Simulation summary

At the r²SCAN ΔSCF on r²SCAN+rVV10 geometries level, an In atom (bonded to 3 Cl, and to 2 O of the surface) of intact adsorbed InCl3 on amorphous InGaZnO4 bearing 6.9 OH groups per square nanometer (coverage 0.86 × 10¹⁴ cm⁻²) (remark: its lab check passed, but had no case like this; one small patch, and a learned potential made the glass; the surface is metastable, as it has a lower form; partly dissociated, with a bond stretched by over 18%; its calibration, in a metal, may not carry over; a bond of the surface opens) shows an In 3d5/2 binding energy (referenced to the vacuum level of the adsorbate-free surface, calibrated to one measured line) of 450.32 eV.